Simulation summary

At the r2SCAN level, a free-standing 0.44 nm diameter [0001] nanowire of Pt2Al3 [P-3m1] (5 atoms per unit cell, composition Al3Pt2) shows a mean relative bond-length change Δd/d0 on relaxing the ideal bulk-truncated structure of -3.4 % and a maximum wire width measured from nucleus to nucleus of 2.4 Å.
At the r2SCAN level, a free-standing 0.63 nm diameter [100] nanowire of Ta2Si [I4/mcm] (12 atoms per unit cell, composition Ta8Si4) (remark: magnetic here, unlike the bulk, perhaps spuriously) shows a mean relative bond-length change Δd/d0 on relaxing the ideal bulk-truncated structure of -3.5 % and a maximum wire width measured from nucleus to nucleus of 5.2 Å.
According to r2SCAN, a free-standing 0.44 nm diameter [0001] nanowire of Ti [P63/mmc] (4 atoms per repeat) (remark: magnetic here, unlike the bulk, perhaps spuriously) has a mean relative bond-length change Δd/d0 on relaxing the ideal bulk-truncated structure of -7.8 % and a maximum wire width measured from nucleus to nucleus of 2.5 Å.
At the r2SCAN level, a free-standing 0.59 nm diameter [111] nanowire of Mo3Si [Pm-3n] (16 atoms per unit cell, composition Mo12Si4) (remark: magnetic here, unlike the bulk, perhaps spuriously) shows a mean relative bond-length change Δd/d0 on relaxing the ideal bulk-truncated structure of -4.5 % and a maximum wire width measured from nucleus to nucleus of 4.9 Å.
According to r2SCAN, a free-standing 0.82 nm diameter [0001] nanowire of Al3Ir [P63/mmc] (27 atoms per unit cell, composition Al20Ir7) (remark: partly reconstructed from the ideal cut) has a mean relative bond-length change Δd/d0 on relaxing the ideal bulk-truncated structure of 0.8 % and a maximum wire width measured from nucleus to nucleus of 7.7 Å.
At the r2SCAN level, a free-standing 1.08 nm diameter [2-1-10] nanowire of Ni2Al3 [P-3m1] (27 atoms per unit cell, composition Al16Ni11) shows a mean relative bond-length change Δd/d0 on relaxing the ideal bulk-truncated structure of -1.0 % and a maximum wire width measured from nucleus to nucleus of 9.7 Å.